Calculated properties

| Compound | Symmetry | Theory | Remark | Result |
|---|---|---|---|---|
| Mn2NiCdSb2 | No. 160 | MACE-MPA-0 (machine-learned potential) | without LO-TO splitting | highest phonon wavenumber at q = 0 (without LO–TO splitting) 246 cm⁻¹ |
| LaAlP2 | No. 156 | PBEsol | - | density 3.504 g/cm3; mean nearest-neighbor separation 2.479 angstrom; lattice constant a 4.145 angstrom; c lattice constant 7.256 angstrom; average nearest-neighbor distance at the 4-coordinate La site 2.777 angstrom |